DFT results

When low (α) cristobalite SiO2(101) with 4.9 nm⁻² single silanols, after F substitution of 0.6 nm⁻² OH (cell area 1.63 nm²) is calculated with rev-vdW-DF2//r2SCAN+rVV10, the ΔE_vac vs. the unmodified surface (referenced to the potential deep in the slab) is 0.06 eV.